inward migration of nitrogen at the stepped (321) surface of molybdenum (1.8 N atoms/nm², from its most stable site on the surface to that up to 2.15 Å deep) was studied in BEEF-vdW on rescaled rev-vdW-DF2 geometries, where its overall activation barrier Ea (not ZPE-corrected) equals 2.44 eV.